Simulation summary

single Hf adatom on the Ru(10-10) surface by transition-state theory on RPBE with PBEsol's prefactor (remark: the same calculation in r2SCAN+rVV10 missed its lab check on barriers; the program warned about an electronic state; the slab's magnetism may be an artefact; only a scale, as the barrier is under 3 kT) -> surface-diffusion hop rate per path, lowest-barrier direction, 25 °C 1e+11 s⁻¹, surface-diffusion hop rate per path, lowest-barrier direction, 100 °C 1.8e+11 s⁻¹, surface-diffusion hop rate per path, lowest-barrier direction, 250 °C 3.4e+11 s⁻¹, surface-diffusion hop rate per path, lowest-barrier direction, 400 °C 4.8e+11 s⁻¹